- amorphous SiO2 with a surface OH concentration of 4.1 per nm², reaction O-H* + O-Sb(OEt)2* → (O)2Sb(OEt)* + EtOH (later ligand exchange; following O-H* + Sb(OEt)3 → O-Sb(OEt)2* + EtOH; the grafted Sb is bonded to one O of the surface), lateral cell area of 1.45 nm²: r2SCAN+rVV10 (remark: one patch of a glass that a learned potential made) R(H-O) in the transition-state geometry, new bond 1.12 Å, R(Sb-O) in the transition-state geometry, new bond 2.51 Å, d(O–H) at the TS (bond cleaved) 1.32 Å, d(Sb–O) at the TS (bond cleaved) 2.10 Å, lower bound on the imaginary vibrational wavenumber of the transition state 346 cm^-1